DFT results

* InGaZnO4 in a low-density amorphous state at 4.75 g/cm³, O atom (bonded to 1 In and 2 Zn; 3.49 Å from the defect) at an O vacancy (charge 0; the missing O was bonded to 1 In and 2 Zn; nearest metals In at 2.0 Å, Zn at 2.2 Å, Zn at 2.6 Å, Ga at 3.1 Å and Ga at 3.3 Å): HSE06 on r²SCAN geometries (remark: such values missed their lab check; a learned potential made the glass; includes a lasting rearrangement of the glass) ¹⁷O C_Q 6.25 MHz